Within hybrid DFT (HSE06), the Y–vacancy pair moving on the Ga sublattice in wurtzite gallium(III) nitride (path: the lowest for long-range travel within one plane, charge -3) (remark: a rival form or path lies close; not checked against measurements) is found to have a pressure derivative of the migration barrier, dE_m/dP of 4.3 Å^3, a rate of change of the diffusion barrier with equibiaxial tensile strain in the (001) plane of -155 meV/%, a lower limit over orientations of the slope of hopping barrier versus tensile strain, uniaxial loading along [100] of -60 meV/% and a max. dE_m/dε over orientations (uniaxial stress ∥ [100], tensile ε > 0) of -40 meV/%.

Sn migration by the interstitial mechanism in zinc-blende SiGe [F-43m] (an ordered alloy, path: the lowest for long-range travel, charge 0) was studied in hybrid DFT (HSE06) (remark: a rival form or path lies close; not checked against measurements), where its pressure derivative of the migration barrier, dE_m/dP equals -0.6 Å^3, its rate of change of the diffusion barrier with equibiaxial tensile strain in the (001) plane, lowest value over orientations equals -42 meV/%, its rate of change of the diffusion barrier with equibiaxial tensile strain in the (001) plane, highest value over orientations equals 31 meV/%, its lower limit over orientations of the slope of hopping barrier versus tensile strain, uniaxial loading along [110] equals -112 meV/% and its max. dE_m/dε over orientations (uniaxial stress ∥ [110], tensile ε > 0) equals 84 meV/%.

Cl migration by the interstitial mechanism in zinc-blende GaP [F-43m] (path: the lowest for long-range travel, charge +1) was studied in hybrid DFT (HSE06) (remark: a rival form or path lies close; not checked against measurements), where its pressure derivative of the migration barrier, dE_m/dP equals 3.1 Å^3, its rate of change of the diffusion barrier with equibiaxial tensile strain in the (001) plane, lowest value over orientations equals -45 meV/%, its rate of change of the diffusion barrier with equibiaxial tensile strain in the (001) plane, highest value over orientations equals 32 meV/%, its lower limit over orientations of the slope of hopping barrier versus tensile strain, uniaxial loading along [110] equals -30 meV/% and its max. dE_m/dε over orientations (uniaxial stress ∥ [110], tensile ε > 0) equals 61 meV/%.

Within DFT-PBEsol, the Ta–vacancy pair moving on the Ru sublattice in hcp ruthenium metal [P6₃/mmc] (path: the lowest for long-range travel) (remark: a rival form or path lies close; this method missed its lab check) is found to have a pressure derivative of the migration barrier, dE_m/dP of 2.8 Å^3, a rate of change of the diffusion barrier with equibiaxial tensile strain in the (001) plane of -74 meV/%, a lower limit over orientations of the slope of hopping barrier versus tensile strain, uniaxial loading along [100] of -66 meV/% and a max. dE_m/dε over orientations (uniaxial stress ∥ [100], tensile ε > 0) of 34 meV/%.

Cuᵢ diffusion in 4H-carborundum (path: the lowest for long-range travel, charge +1) was studied in DFT-PBEsol (remark: a rival form or path lies close; not checked against measurements), where its pressure derivative of the migration barrier, dE_m/dP equals 1.8 Å^3, its rate of change of the diffusion barrier with equibiaxial tensile strain in the (001) plane equals -14 meV/%, its lower limit over orientations of the slope of hopping barrier versus tensile strain, uniaxial loading along [100] equals -45 meV/% and its max. dE_m/dε over orientations (uniaxial stress ∥ [100], tensile ε > 0) equals 14 meV/%.

The B–vacancy pair moving on the C sublattice in cubic diamond (carbon) (path: the lowest for long-range travel, charge -1) was studied in DFT-PBEsol (remark: the same calculation in r2SCAN missed its lab check), where its pressure derivative of the migration barrier, dE_m/dP equals -0.7 Å^3, its rate of change of the diffusion barrier with equibiaxial tensile strain in the (001) plane, lowest value over orientations equals 16 meV/%, its rate of change of the diffusion barrier with equibiaxial tensile strain in the (001) plane, highest value over orientations equals 62 meV/%, its lower limit over orientations of the slope of hopping barrier versus tensile strain, uniaxial loading along [110] equals -122 meV/% and its max. dE_m/dε over orientations (uniaxial stress ∥ [110], tensile ε > 0) equals 183 meV/%.

Within DFT-PBEsol, the Y–vacancy pair moving on the Al sublattice in α-aluminium oxide (path: the lowest for long-range travel, charge -3) (remark: a rival form or path lies close; not checked against measurements) is found to have a pressure derivative of the migration barrier, dE_m/dP of 5.4 Å^3, a rate of change of the diffusion barrier with equibiaxial tensile strain in the (001) plane of -83 meV/%, a lower limit over orientations of the slope of hopping barrier versus tensile strain, uniaxial loading along [100] of -262 meV/% and a max. dE_m/dε over orientations (uniaxial stress ∥ [100], tensile ε > 0) of 105 meV/%.

Mg migration by the interstitial mechanism in monoclinic ZrO2 [P21/c] (path: the lowest for long-range travel, charge +2) was studied in hybrid DFT (HSE06) (remark: a rival form or path lies close; not checked against measurements), where its pressure derivative of the migration barrier, dE_m/dP equals 7.2 Å^3, its rate of change of the diffusion barrier with equibiaxial tensile strain in the (001) plane equals -75 meV/% and its dE_m/dε (uniaxial stress ∥ [100], tensile ε > 0) equals -33 meV/%.